{"compound": "initially bare Ir(111), after adsorbing 1.3 S per nm²", "system": "reaction S(g) → S(surface), 0.76 nm² cell", "method": "r2SCAN+rVV10", "remark": "this method missed its lab check", "integral reaction energy at this coverage, averaged from zero coverage [eV]": -5.76}
{"compound": "amorphous HfO₂ surface with a starting OH density of 6.7 nm⁻², of which 6.7 nm⁻² has been replaced by chlorine", "system": "reaction OH(surface) + 1/2 Cl2(g) → Cl(surface) + 1/2 O2(g) + 1/2 H2(g), 1.20 nm^2 surface supercell", "method": "rev-vdW-DF2//r2SCAN+rVV10", "remark": "not checked against measurements; a rebuilt layer, which a real surface needn't reach; one patch of a glass that a learned potential made", "integral reaction energy at this coverage, averaged from zero coverage [eV]": 1.49}
{"compound": "initially clean Si(100)-p(2×2) with buckled dimers after adsorption of 5.1 HBr molecules per nm²", "system": "reaction HBr(g) → HBr(surface, split or whole), 1.18 nm^2 surface supercell", "method": "HSE06//r2SCAN+rVV10", "remark": "r2SCAN+rVV10 missed its lab check on metals; a rebuilt layer, which a real surface needn't reach", "integral reaction energy at this coverage, averaged from zero coverage [eV]": -2.09, "coverage-averaged reaction energy, 3.4 nm⁻² → this coverage [eV]": -0.51}
{"compound": "initially bare Al(111), after adsorbing 1.2 O per nm²", "system": "reaction 1/2 O2(g) → O(surface), 0.83 nm² cell", "method": "r2SCAN+rVV10", "remark": "this method missed its lab check", "integral reaction energy at this coverage, averaged from zero coverage [eV]": -4.57}
{"compound": "initially bare Ru(0001), after adsorbing 11.9 O per nm²", "system": "reaction O(g) → O(surface), 0.76 nm² cell", "method": "r2SCAN+rVV10", "remark": "this method missed its lab check", "integral reaction energy at this coverage, averaged from zero coverage [eV]": -5.52}
{"compound": "clean (101̄0) surface of AlN following HF adsorption to a coverage of 3.2 molecules/nm²", "system": "reaction HF(g) → HF(surface, split or whole), 0.93 nm^2 surface supercell", "method": "RPA@PBEsol//r2SCAN+rVV10", "remark": "not checked against measurements", "integral reaction energy at this coverage, averaged from zero coverage [eV]": -3.57}
{"compound": "initially bare Cu(111), after adsorbing 6.1 I per nm²", "system": "reaction 1/2 I2(g) → I(surface), 0.66 nm² cell", "method": "RPBE//r2SCAN+rVV10", "remark": "r2SCAN+rVV10 missed its lab check", "integral reaction energy at this coverage, averaged from zero coverage [eV]": -1.11, "coverage-averaged reaction energy, 4.6 nm⁻² → this coverage [eV]": -1.00}
{"compound": "fluorinated wurtzite-phase ZnO(101̄0) in a rearranged configuration carrying F, with O atoms replaced at an areal density of 2.2 nm⁻², each by 2 F", "system": "reaction O(surface) + 2 HF(g) → 2 F(surface) + H2O(g), 1.34 nm^2 surface supercell", "method": "r2SCAN+rVV10", "remark": "not checked against measurements; a rebuilt layer, which a real surface needn't reach", "integral reaction energy at this coverage, averaged from zero coverage [eV]": -1.59, "coverage-averaged reaction energy, 1.5 nm⁻² → this coverage [eV]": -1.46}
{"compound": "initially bare anatase TiO2(101), after adsorbing 1.7 HBr per nm²", "system": "reaction HBr(g) → HBr(surface, split or whole), 1.16 nm² cell", "method": "rev-vdW-DF2//r2SCAN+rVV10", "remark": "not checked against measurements", "integral reaction energy at this coverage, averaged from zero coverage [eV]": -1.04, "coverage-averaged reaction energy, 0.9 nm⁻² → this coverage [eV]": -1.14}
{"compound": "initially bare RuAl(110), after adsorbing 8.0 I per nm²", "system": "reaction HI(g) → I(surface) + 1/2 H2(g), 1.00 nm² cell", "method": "rev-vdW-DF2//r2SCAN+rVV10", "remark": "r2SCAN+rVV10 missed its lab check; r2SCAN+rVV10's magnetism here may be an artefact", "integral reaction energy at this coverage, averaged from zero coverage [eV]": -1.65}
{"compound": "initially unpassivated, dimerized germanium (100) in the buckled p(2×2) structure, after adsorbing 6.3 bromine atoms per nm²", "system": "reaction Br(g) → Br(surface), 1.28 nm^2 surface supercell", "method": "RPBE//r2SCAN+rVV10", "remark": "r2SCAN+rVV10 missed its lab check on metals", "integral reaction energy at this coverage, averaged from zero coverage [eV]": -2.54}
{"compound": "initially clean Pd(110) after adsorption of 9.3 Cl atoms per nm²", "system": "reaction 1/2 Cl2(g) → Cl(surface), 0.86 nm^2 surface supercell", "method": "r2SCAN+rVV10", "remark": "this method missed its lab check; a rebuilt layer, which a real surface needn't reach; its electronic state is in doubt; r2SCAN+rVV10's magnetism here may be an artefact", "integral reaction energy at this coverage, averaged from zero coverage [eV]": -1.74, "coverage-averaged reaction energy, 7.0 nm⁻² → this coverage [eV]": -0.96}
{"compound": "hydroxylated monoclinic ZrO2(-111), with 4.5 bridging OH per nm², after replacing 3.0 OH per nm² by Br", "system": "reaction OH(surface) + HBr(g) → Br(surface) + H2O(g), 1.33 nm² cell", "method": "RPBE//r2SCAN+rVV10", "remark": "not checked against measurements", "integral reaction energy at this coverage, averaged from zero coverage [eV]": -0.40, "coverage-averaged reaction energy, 1.5 nm⁻² → this coverage [eV]": -0.22}
{"compound": "(101) surface of α-cristobalite SiO₂ with 4.9 single silanols per nm², after replacing 1.2 OH per nm² with Cl", "system": "reaction OH(surface) + HCl(g) → Cl(surface) + H2O(g), 1.63 nm^2 surface supercell", "method": "RPBE//r2SCAN+rVV10", "remark": "not checked against measurements", "integral reaction energy at this coverage, averaged from zero coverage [eV]": 0.14, "coverage-averaged reaction energy, 0.6 nm⁻² → this coverage [eV]": 0.15}
{"compound": "(111)-oriented bixbyite-phase In₂O₃ with HCl adsorbed on its previously bare surface at an areal density of 1.7 nm⁻²", "system": "reaction HCl(g) → HCl(surface, split or whole), 1.78 nm^2 surface supercell", "method": "RPBE//r2SCAN+rVV10", "remark": "not checked against measurements", "integral reaction energy at this coverage, averaged from zero coverage [eV]": -1.79, "coverage-averaged reaction energy, 0.6 nm⁻² → this coverage [eV]": -1.75}
{"compound": "restructured bare (0001)-oriented beta-Si₃N₄ surface after exchanging 4.0 × 10¹⁴ N atoms/cm² for 3 Cl apiece", "system": "reaction N(surface) + 3 HCl(g) → 3 Cl(surface) + NH3(g), 1.50 nm^2 surface supercell", "method": "(RPA+rSE)@PBEsol//r2SCAN+rVV10", "remark": "not checked against measurements; a rebuilt layer, which a real surface needn't reach; its edge-sharing tetrahedra may be unusually reactive", "integral reaction energy at this coverage, averaged from zero coverage [eV]": -3.61}
{"compound": "hydroxylated bixbyite Y₂O₃(111) (3.1 bridging OH/nm²) after adsorption of 0.5 HF/nm²", "system": "reaction HF(g) → HF(surface, split or whole), 1.94 nm^2 surface supercell", "method": "r2SCAN+rVV10", "remark": "not checked against measurements", "integral reaction energy at this coverage, averaged from zero coverage [eV]": -2.45}
{"compound": "initially bare α-Al2O3(0001), after adsorbing 15.3 HF per nm²", "system": "reaction HF(g) → HF(surface, split or whole), 1.37 nm² cell", "method": "rev-vdW-DF2//r2SCAN+rVV10", "remark": "not checked against measurements; a rebuilt layer, which a real surface needn't reach", "integral reaction energy at this coverage, averaged from zero coverage [eV]": -1.48, "coverage-averaged reaction energy, 10.2 nm⁻² → this coverage [eV]": -0.92}